Simulation summary

According to the Boltzmann equation for a metal (r2SCAN, scaled by Ziman's formula, with PBEsol's spin-orbit correction), trigonal Zr2CI2 (P-3m1) (spin-orbit: if heavy) has a Ziman resistivity ρe-ph at T = 77 K (r²SCAN plus SOC correction, if any) of 5.22 micro-ohm cm.

According to the Boltzmann equation for a metal (r2SCAN, scaled by Ziman's formula, with PBEsol's spin-orbit correction), mitrofanovite Pt3Te4 (R-3m) has a Ziman resistivity ρe-ph at T = 77 K (r²SCAN plus SOC correction, if any) of 4.56 micro-ohm cm.